First-principles data

Within DFT-r2SCAN, monoclinic AlMgN₃Sr₂ (space group C2/c) is found to have a volume of 15.1 A^3/atom.